Within optB88-vdW, substitutional Cd on the Al site in cubic Pt3Al (1 out of 8) is found to have a D(E) averaged from about 0.4 eV below to about 0.4 eV above EF of 0.666 states/eV per atom.
The neutral La vacancy in MgLa3O (Pm-3m) (supercell size: 40 atoms, reference: pure elements) was studied in r²SCAN+SOC (remark: doubtful: it includes the strain energy of another functional's geometry), where its E_form equals 1.70 eV.
zinc aluminum selenide (I4_1/amd) was studied in PBEsol, where its lattice parameter along the a axis equals 7.458 Å and its c equals 10.54 Å.
Neutral Se on the Mo site (site 2 of 2) in NbWMo2Se8 (Cm) (simulation box of 24 atoms) was studied in rVV10, where its D(E) averaged from about 0.4 eV below to about 0.4 eV above EF equals 0.529 states/eV per atom.
Within PET-OMAD-S (machine-learned potential), the neutral C vacancy (site 3 of 6) in Hf2WSi3C6 (P3m1) (supercell size: 36 atoms, reference: pure elements) is found to have an E_form of 0.68 eV.
Within PBEsol, Si substituting for C (next to 6 Nb) in TaNb2MoC2 (P3m1) (1 in 8) is found to have a D(E) averaged from about 0.4 eV below to about 0.4 eV above EF of 0.430 states/eV per atom.
Substitutional Bi on the Sn site (site 2 of 4) in Sn4GeS4Se6 (P3m1) (1 out of 12) was studied in HSE06+D3(BJ), where its calculated HOMO-LUMO gap equals 0.000 eV.
Within PBEsol, substitutional Cl on the Br site in Fr2ScTlBr6 (Fm-3m) (1 out of 24) is found to have a ΔE_sub of -0.33 eV.
The neutral La vacancy (next to 3 Ag and 10 Mg) in Mg4La2PtAg (Amm2) (simulation box of 32 atoms) was studied in HSE03, where its D(E) averaged from about 0.4 eV below to about 0.4 eV above EF equals 0.521 states/eV per atom.
Substitutional Bi on the Sn site (12-fold site) in Pt5Sn2 (P4/mmm) (x_Bi = 25%) was studied in PBEsol, where its D(E) averaged from about 0.4 eV below to about 0.4 eV above EF equals 0.370 states/eV per atom.
Within LDA, the neutral Sb vacancy (site 3 of 3) in Ga2B4As3Sb3 (P3m1) (simulation box of 36 atoms) is found to have a calculated HOMO-LUMO gap of 0.000 eV.
A sheet of SnAt2 (P63mc) (1 layer) was studied in TASK, where its conduction band minimum below the vacuum level equals 2.95 eV.
Within HSE06, substitutional Co on the Zr site in Zr3O (P6_322) (1 out of 18) is found to have a ΔE_sub of 1.29 eV.
A neutral Ti vacancy in TiCu3S4 (P-43m) (32-atom cell) was studied in r2SCAN, where its D(E) averaged from about 0.4 eV below to about 0.4 eV above EF equals 0.631 states/eV per atom.
Substitutional Sn on the Al site (7-fold site) in Mg3Ag2Al7 (R-3m) (1 out of 28) was studied in HSE06 (remark: doubtful), where its D(E) averaged from about 0.4 eV below to about 0.4 eV above EF equals 0.280 states/eV per atom.
Zr4CoNi3Bi4 (P-43m) was studied in HSE06 (remark: doubtful), where its energy relative to the composition-weighted average of ZrNiBi and ZrCoBi in their F-43m forms equals -5.098 meV/atom.
Within PBEsol, an In3GaPAs3(010) slab (Cm) (8.4 Å thick layer) is found to have a calculated band gap Eg of 1.06 eV.
Substitutional Ge on the Hg site in β-mercury sulfide (F-43m) (1 out of 16) was studied in LDA (remark: doubtful: it includes the strain energy of another functional's geometry), where its ΔE_sub equals 0.54 eV.
Within HSE06, Y2Co2Sn (P2/m) is found to have a magnetic moment per atom of 0.42 μB/atom.
Substitutional Te on the P site (site 4 of 4) in RuSi4P4 (P1) (1 out of 24) was studied in optB88-vdW (remark: doubtful: it includes the strain energy of another functional's geometry), where its ΔE_sub equals 2.60 eV.
Within PBEsol, substitutional In on the Si site (next to 1 Ge, 4 Mo, 4 Si and 1 W) in WMoGeSi3 (P4mm) (+0.75% equibiaxial strain parallel to (001), In doping level 8.33%) is found to have a D(E) averaged from about 0.4 eV below to about 0.4 eV above EF of 0.229 states/eV per atom.
Substitutional Ag on the Pt site (next to 6 Al, 2 Ni and 4 Pt) in Pt3NiAl2 (C2/m) (1 out of 18) was studied in r2SCAN, where its D(E) averaged from about 0.4 eV below to about 0.4 eV above EF equals 0.363 states/eV per atom.
Within PBEsol, Fe substituting for Ni in Mg2NiAu4 (I4/mmm) (1 in 4) is found to have a D(E) averaged from about 0.4 eV below to about 0.4 eV above EF of 0.376 states/eV per atom, a spin polarization P close to the Fermi level of -15.39 %, a cell spin magnetic moment of 2.39 Bohr magnetons and a largest on-site spin moment of 2.630 Bohr magnetons.
Within PBEsol, CePdAl3 (I4mm) is found to have a frequency of the lowest Γ-point optical mode (negative values denote imaginary frequencies) of 86.32 cm-1.
Substitutional S on the Se site (site 5 of 5) in NbW3Se5Te3 (P1) (1 out of 10) was studied in optB88-vdW, where its D(E) averaged from about 0.4 eV below to about 0.4 eV above EF equals 0.436 states/eV per atom.
Within HSE06, a Rh7In3(110) slab (C2/m) (7.7 Å thick layer) is found to have a calculated band gap Eg of 0.00 eV.
Within PET-OMat-S (machine-learned potential), W2IrRh (P4/mmm) is found to have an E_form of -0.22 eV atom⁻¹.
Ta2Ir2AlSb (I-42d) was studied in HSE06, where its calculated minimum direct band gap equals 1.245 eV and its mh* (harmonic average over directions) equals 0.566 mₑ.
Within HSE06, the neutral vanadium vacancy in V2Mo7 (P-3m1) (simulation box of 36 atoms) is found to have a D(E) averaged from about 0.4 eV below to about 0.4 eV above EF of 0.527 states/eV per atom.
The neutral Cu vacancy (site 1 of 3) in copper(III) oxide (Cmmm) (simulation box of 30 atoms) was studied in HSEsol, where its cell spin magnetic moment equals 11 Bohr magnetons and its largest on-site spin moment equals 1.024 Bohr magnetons.
a Mn3Fe4Co2Ni(110) slab (Pmmm) (4.0 Å thick layer) was studied in PBEsol (remark: doubtful), where its workfunction equals 4.69 eV.
Within r2SCAN, neutral Mg on the Zr site (site 2 of 2) in MgZr4InC2 (P-6m2) (simulation box of 32 atoms) is found to have a D(E) averaged from about 0.4 eV below to about 0.4 eV above EF of 0.488 states/eV per atom.